DFT results

Formula & Space group & System & Method & Remark & Result \\
\hline
a-Al$_2$O$_3$ with OH coverage of 7.2 nm⁻² & - & I atom (bonded to Hf, and to Al of the surface) of intact adsorbed HfI4, coverage 0.90 × 10¹⁴ cm⁻² & PBEsol ΔSCF on r2SCAN+rVV10 geometries & its lab check passed, but had no case like this; one small patch, and a learned potential made the glass; the surface is metastable, as it has a lower form; a bond of the surface opens & I 3d5/2 BE (vs. E$_{vac}$ of the adsorbate-free surface, one-point calibration to experiment) 624.01 eV \\
dissociative ionization of gaseous (CF$_3$)$_2$CHOH into (CF$_3$)$_2$COH + H⁺ + 2 e⁻ by electron impact & - & parent molecule: hexafluoroisopropanol & PBE0-D3(BJ)//ωB97X-D3(BJ) & - & minimum energy thermochemically required for the reaction at 0 K 17.50 eV \\
near-interfacial V_O defect with one H atom added, a-HfO$_2$ on a-In$_2$O$_3$ & - & within non-crystalline HfO$_2$, 0.0 Å from interface no. 1 & r²SCAN & one site in one model; a lower structure may be missing; the passivant doesn't stay bonded at the defect; includes a wider rearrangement of the stack; its depth differs with its charge; not checked against measurements & binding energy versus interstitial H 5.4 Å into amorphous HfO$_2$, positive if bound, p-type limit with E$_F$ at the a-In$_2$O$_3$ VBM 0.46 eV; E$_{bind}$ (> 0 if bound) relative to interstitial H 5.4 Å into amorphous HfO$_2$, E$_F$ at CBM (a-In$_2$O$_3$) 0.46 eV \\
gaseous GeH2Cl2 & - & name: dichlorogermane & ωB97M-V//ωB97X-D3(BJ) & - & energy change on structural relaxation of the cation after vertical ionization -0.57 eV \\
amorphous In-Ga-Zn oxide (In:Ga:Zn = 3:1:2) & - & Zn atom (bonded to 4 O at 1.94 to 2.10 Å), defect-free, quenched sample 4 & HSE06 on r2SCAN geometries & such values missed their lab check; a learned potential made the glass & nuclear quadrupole coupling constant C_Q of ⁶⁷Zn 16.4 MHz \\
F at an interstitial site in low-density amorphous InGaZnO$_4$, ρ = 5.24 g cm⁻³ & - & charge state -1, fluoride ion, bond lengths F–Zn 2.01 Å and F–In 2.16 Å & r²SCAN & a learned potential made the glass & largest harmonic vibrational wavenumber with only the defect atoms free to move 340 cm^-1; atoms-in-molecules (AIM) charge on that fluorine atom -0.78 e \\
decomposition of surface-bound MoO$_2$ to surface-bound MoO and O on Mo(110) already carrying 10.7 O adatoms per nm² & - & surface cell area 1.12 nm² & rev-vdW-DF2 & this method missed its lab check on clean surfaces' barriers; the layer rearranges into a higher form than its reference, and a lower one may exist; the layer has a lower arrangement that the search missed; the barrier may be too high, as the path starts above the reactants' lowest state; the saddle has no imaginary mode on a rigid slab; the barrier may be too low, as DFT didn't follow the whole path & E$_{TS}$ − E$_{IS}$, with the adsorbed reactant as initial state 0.88 eV \\
adsorbate-free Co (0001) facet & - & F atom (in F5Mo; bonded to Mo, and to 2 Co of the surface; one of 2 alike) of the adsorbed product of the step MoF6 → MoF5* + F*, coverage 1.19 × 10¹⁴ cm⁻² & r2SCAN ΔSCF on r2SCAN+rVV10 geometries & its lab check passed, but had no case like this; the product may have lower forms & F 1s core-electron binding energy (CEBE) from E$_F$ on a scale anchored to one measured line 683.80 eV \\
gaseous WCl2Br & - & name: bromodichlorotungsten & r2SCAN-D4//ωB97X-D3(BJ) & the doublet is spin-contaminated, so the true gap may differ much & ΔE$_{el}$(quartet → doublet) 0.43 eV \\
amorphous gallium-zinc oxide (5:1 Ga:Zn) & - & Zn atom (bonded to 4 O at 1.90 to 2.10 Å), pristine structure from quench run 1 & LAK on r2SCAN geometries & such values missed their lab check; a learned potential made the glass & nuclear quadrupole coupling constant C_Q of ⁶⁷Zn 27.4 MHz \\
[Ni(NH$_2$OH)$_2$(H$_2$O)$_4$]²⁺ complex in water & - & octahedral, triplet, ligand bound by 2 amine N, protonated at O on N ×2; ligand, in any protonation state: hydroxylamine & ωB97M-V/SMD//B3LYP-D4 with no outer waters & - & Ni IAO atomic charge 1.37 e; ⟨q$_{IAO}$(NH$_2$OH)⟩ per ligand 0.15 e; average intrinsic atomic orbital (IAO) charge per coordinated water molecule 0.08 e; intrinsic atomic orbital (IAO) charge of the most positive hydrogen 0.434 e; spin population on Ni 1.75 \\
gaseous Se(CF3) & - & name: (trifluoromethyl)selenium & ωB97M-V//ωB97X-D3(BJ) & - & Se 4p AO contribution to the excess-electron MO (optimized anion) 93 %; rms radius of the added electron's orbital at the anion equilibrium geometry 1.5 Å \\
amorphous gallium-zinc oxide (1:2 Ga:Zn) & - & Zn atom (bonded to 4 O; 3.04 Å from the defect) at an O vacancy holding one H (charge +1; as H on metal; the missing O was bonded to 1 Ga and 3 Zn; nearest metals Ga at 1.8 Å, Zn at 1.9 Å, Zn at 2.4 Å, Zn at 3.0 Å and Zn at 3.2 Å) & r²SCAN & such values missed their lab check; a learned potential made the glass & nuclear quadrupole coupling constant C_Q of ⁶⁷Zn -26.7 MHz; EFG asymmetry parameter η 0.67 \\
zinc-blende GaSb & F-43m & interstitial P, with the pure elements as reservoirs & r2SCAN+rVV10 with HSE06 band edges & an unsure finite-size correction; not converged with the cell's size; a lower state may be missing; not checked against measurements & defect formation enthalpy with the Fermi energy at midgap 2.60 eV; stable charge state q at midgap E$_F$ 0.00 e \\
reaction Ru(dmpd)* + O* → Ru(CH3C(CH)CHC(CH2)CH3)* + OH* on Ru(0001) & - & dmpd: 2,4-dimethylpentadienyl & harmonic transition-state theory on r2SCAN+rVV10//rev-vdW-DF2 & the same calculation in rev-vdW-DF2 missed its lab check on barriers & log10 k$_{fwd}$ (s⁻¹ per site, unit coverages) at 200 °C -7.5; log10 k$_{fwd}$ (s⁻¹ per site, unit coverages) at 300 °C -3.8; log10 k$_{fwd}$ (s⁻¹ per site, unit coverages) at 400 °C -1.1; log10 of the backward rate constant in site⁻¹ s⁻¹ at 300 °C and unit coverages -0.4 \\
substitutional Ir on the Ta site in amorphous Ta$_4$N$_5$ & - & average over sites & RPBE on r2SCAN geometries & not checked against measurements; a learned potential made the glass; sites were chosen for an easy hop of the host's atom & jump barrier into an adjacent tantalum vacancy 1.08 eV \\
aqueous equilibrium [WO3(OH)]⁻ + HF + H2O ⇌ [WO2F(OH)2(H2O)]⁻ & - & - & ωB97M-V/SMD//B3LYP-D4 with 12 explicit outer waters & not checked against measurements, and ωB97M-V/SMD's mean absolute error on binding constants is 1.8 log units & log_10 K (25 °C) 6.8; ΔG°_rxn(25 °C) -38.5 kJ/mol \\
surface step MoF$_5$* + Si* ⟶ MoF$_4$* + SiF* on Mo$_3$Si(110) terminated by Si & - & - & RPBE//rev-vdW-DF2 & the path may rise further; only an estimate, as no saddle converged & ΔE‡ from the separately adsorbed reactants 0.84 eV \\
few-layer WSe$_2$ (N = 3, stacking order AbA BcB AbA) & - & anions in capital letters, lowest plane first, gate-doped equally from both sides, carrier distribution at 300 K, atoms not allowed to move, steps give the vacuum over the slab relative to that under it, both extrapolated to the plane equidistant from the topmost and bottommost atoms & LDA & the same calculation in r2SCAN+rVV10 missed its lab check & Δφ (3×10¹³ holes/cm²) 0.0 mV; Δφ (1×10¹³ holes/cm²) 0.0 mV; Δφ (0.3×10¹³ holes/cm²) 0.0 mV; electrostatic potential step Δφ in the undoped limit 0.0 mV; potential step at an electron density of 0.3×10¹³ cm⁻² 0.0 mV; potential step at an electron density of 1×10¹³ cm⁻² 0.0 mV \\
nickel monoaluminide (NiAl) & Pm$\bar{3}$m & step (edge ∥ [011]) on the (100) surface (Al termination), vicinal (5 $\bar{1}$ 1), 10.1 Å terraces, step height one layer, no reconstruction, lowest-energy PBEsol edge termination at mid-range μ, minimum edge CN = 7 on Al, Al deficit of 1 per period vs. bulk plus terraces & r2SCAN+rVV10 on rescaled PBEsol geometries & this method missed its lab check & step energy per repeat unit at the midpoint of the pure-element chemical potential limits 453 meV; step energy per unit length at chemical potentials midway between the pure-element limits 112.2 meV/Å; E$_{step}$ per period (Ni-rich, μ_Ni = μ of pure Ni) -236 meV; E$_{step}$ per period (Al-rich, μ_Al = μ of pure Al) 1142 meV \\
freestanding HfO$_2$ membrane with (101) faces and 2 cation layers, derived from the tetragonal P42/nmc polymorph & - & orientation given for a 3.6 × 3.6 × 5.2 Å bulk cell, uncapped film at its equilibrium in-plane lattice constants, areas referred to the as-cut film & r2SCAN on r2SCAN+rVV10 geometries & not checked against measurements & parent-crystal ΔE vs. bulk monoclinic (P21/c) 147.5 meV per cation \\
amorphous SiO$_2$ with 4.1×10¹⁴ OH/cm² & - & reaction O-H* + Mo(NtBu)2(NMe2)2 → O-Mo(NtBu)2(NMe2)* + HNMe2 (Mo(NtBu)2(NMe2)2 = bis(tert-butylimido)bis(dimethylamido)molybdenum) at a full inhibitor layer of trimethoxy(propyl)silane (bound by Si(nPr)(OMe)3 + H* → SiC5H13O2* + CH4O; 2.8 per nm²), 1.45 nm² periodic slab, gas held at 10 Pa & transition-state theory on rev-vdW-DF2//r2SCAN+rVV10 & not checked against measurements; from a constrained structure, not a true saddle; one patch of a glass that a learned potential made; the slab has a lower form; with estimated vibrations & log10 of the rate constant from the adsorbed state in s⁻¹ at 250 °C -43.5 \\
7 at.% F-doped silica glass (SiOF) modeled as Si$_{36}$F$_8$O$_{68}$ & - & one Cl2 molecule & rev-vdW-DF2 on r2SCAN+rVV10 geometries & not checked against measurements; the glass is a bond-switching model & median percolation barrier for permeation through 5 glass cells, each measured from the free gas 1.06 eV; median diffusion activation energy E$_D$ (5 cells, maximum along the most favourable pathway through the glass, measured from the most stable site) 1.48 eV \\
adsorbate-free Cu (111) facet & - & C atom (in CH3; bonded to 3 H, and to 3 Cu of the surface; one of 2 alike) of reacted InMe3 (split into CH3In (on Cu) and 2 × CH3 (on Cu)), coverage 1.14 × 10¹⁴ cm⁻² & RPBE ΔSCF on r2SCAN+rVV10 geometries & not checked against measurements; other products may be lower & ΔE$_B$(C 1s) relative to gas-phase TMIn (C bound to 3 H and In), with Φ of the adsorbate-free surface added to the adsorbate's E$_B$ -0.90 eV \\